Calculated properties

Within r2SCAN+rVV10, an isolated W adatom on Ag(100) is found to have a distance to the nearest Ag atom (at the easiest hop's saddle) of 2.68 Å, a height above the clean surface's outermost atom (at the easiest hop's saddle) of 2.11 Å, a Bader charge (at the easiest hop's saddle) of 0.21 e and a magnitude of its Hirshfeld spin moment (at the easiest hop's saddle) of 4.55 μB.